{"formula": "CH3CH2C(O)CHCCCH* + O* → CH2CH2C(O)CHCCCH* + OH* step on the (100) surface of Ir", "xc": "optB88-vdW//rev-vdW-DF2", "remark": "the same calculation in rev-vdW-DF2 missed its lab check; a lower path, on which other bonds change too, may exist", "ΔE‡ from the separately adsorbed reactants [eV]": 1.43}